| formula | symmetry | case | functional | remark | result |
|---|---|---|---|---|---|
| MnP-type FeAs | Pnma | +3% equibiaxial strain in (001), other strain components zero | GGA-PBEsol | doubtful | density of states within about 0.2 eV of the Fermi level 0.358 states/eV per atom; energy relative to the unstrained cell 25.74 meV/atom |
| high-temperature cubic Ni3Sn | - | - | GGA-PBEsol | - | density of states within about 0.2 eV of the Fermi level 0.681 states/eV per atom; mean Fermi velocity 4.797 10⁵ m/s |
| ScBi2S4I | P4/mmm | - | r2SCAN+rVV10 | - | density of states within about 0.2 eV of the Fermi level 0.106 states/eV per atom |
| barium titanium molybdenum oxide (Ba2TiMoO6) | Fm-3m | - | r²SCAN | - | density of states within about 0.2 eV of the Fermi level 0.359 states/eV per atom |
| RuO2 | P42/mnm | - | r2SCAN+rVV10 | - | density of states within about 0.2 eV of the Fermi level 0.487 states/eV per atom |
| GaAsS2Se2 | Pm | on the lattice of GaVS2Se2 | LDA | - | density of states within about 0.2 eV of the Fermi level 0.492 states/eV per atom |
| ordered ZnTe0.5S0.5 | P4/mmm | - | GGA-PBE | - | density of states within about 0.2 eV of the Fermi level 0.297 states/eV per atom; mean Fermi velocity 5.490 10⁵ m/s |
| zirconium molybdenum nitride (ZrMoN2) | P-3m1 | keeping the TiMoN2 lattice | GGA-PBEsol | - | density of states within about 0.2 eV of the Fermi level 0.298 states/eV per atom; mean Fermi velocity 3.923 10⁵ m/s |